DFT results

Mg3ZnO4 (Pm-3m), light: 220, lifetime: 1, gap: HSE06, bands: semilocal by a photovoltaic cell's simulation (drift-diffusion, with HSE06's gap and AMSET on r²SCAN's bands) => ηPV (220 nm laser illumination) 60.3 %, open-circuit voltage under 220 nm laser illumination 3.68 V, short-circuit responsivity under a 220 nm laser 176 mA/W, PV cell fill factor under monochromatic laser light at 220 nm 93 %